DFT results

| Formula | Case | Method | Remark | Result |
|---|---|---|---|---|
| gas-phase reaction GaEt3 + H2O → GaEt2(OH) + C2H6 | - | ωB97M(2)//PBE0-D3(BJ) | not checked against measurements; the barrier from the reactants' complex may be much higher | one-step barrier height in enthalpy at 298 K with respect to the free reactants 44.0 kJ/mol |
| flat-layered hexagonal phase of ZnO, with out-of-plane buckling not allowed | epitaxially strained to the (0001) plane of the wurtzite phase at +1% biaxial strain | r2SCAN+rVV10 | - | average Bader charge of Zn 1.31 e; average Bader charge of O -1.31 e |
| Ru(0001)-(1×1)-H with H in all fcc hollows | surface Ru atom (bonded to 2 H and 9 Ru, and to S of the adsorbate; 0.1 Å above the adsorbate-free surface's top heavy atom; one of 3 alike) beside reacted COS (turned into CHOS (with H from the slab, on Ru)), surface coverage 0.99 nm⁻² | RPBE ΔSCF on r2SCAN+rVV10 geometries | its lab check passed, but had no case like this; other products may be lower | binding energy of the Ru 3d5/2 photoemission line (zero at the Fermi level, calibrated using one measured line) 279.93 eV; Ru 3d5/2 BE shift from the substrate signal -0.06 eV |
| bare TiN(100) | reaction MoCp2H2 → C10H11Mo* + H* (by C-H scission, with the H going to the surface's N; MoCp2H2 = bis(cyclopentadienyl)dihydridomolybdenum), 1.16 nm² cell, gas at 10 Pa | transition-state theory on rev-vdW-DF2//r2SCAN+rVV10 | this method missed its lab check on sticking probabilities; a higher saddle may lie on the way; crowded by its periodic images; the adsorbed molecule has a nearly broken bond; with estimated vibrations | log10[k(250 °C)/s⁻¹] for the adsorbed precursor state reacting 1.7 |